Formula & System & Theory & Remark & Result \\
\hline
the 180° domain wall on (10-10) in wurtzite SiC & the zigzag inversion boundary IDB*, at +4% biaxial strain across the polar axis & r2SCAN+rVV10 & not checked against measurements & areal energy density of the domain wall 391.2 mJ/m²; domain-wall motion barrier per unit wall area 853.7 mJ/m²; field needed to eliminate the energy barrier to moving the whole wall at 0 K 33 MV/cm; ΔP between the adjacent domains 353.5 μC/cm2 \\
gaseous SnH3(NCO) & name: trihydrido(isocyanato)tin & r2SCAN-D4//ωB97X-D3(BJ) & not checked against measurements & vertical ionization potential 10.21 eV; adiabatic IE 9.96 eV; adiabatic electron affinity (AEA) 0.67 eV; vertical detachment energy (VDE) of the anion 2.32 eV \\